Compound & Case & Functional & Density of states within about 0.2 eV of the Fermi level [states/eV per atom] & Mean Fermi velocity [10⁵ m/s] & Energy relative to the unstrained cell [meV/atom] & Uniaxial stress, positive in tension [GPa] \\
\hline
infinite-layer SrCuO₂ & +0.75% uniaxial strain along [100] & DFT-r2SCAN & 0.174 & 6.905 & 0.471 & 1.511 \\